{"formula": "monoclinic Hg₂MnTi₂S₆", "sg": "C2/m", "xc": "r2SCAN+rVV10", "first-neighbor distance r(Mn–S) [Å]": 2.35, "first-neighbor distance r(Ti–S) [Å]": 2.40, "shortest Hg–Hg bond length [Å]": 2.88}
{"formula": "tetragonal Ga₂Al₂Sn", "sg": "I4/mmm", "xc": "r2SCAN", "shortest Ga–Ga bond length [Å]": 2.44, "first-neighbor distance r(Ga–Al) [Å]": 2.62, "first-neighbor distance r(Ga–Sn) [Å]": 3.24}